{"compound": "γ-MoC", "system": "Ag dopant on a Mo site (Ag_Mo), 1/18 substitution", "method": "PBEsol", "substitutional energy [eV]": 5.2}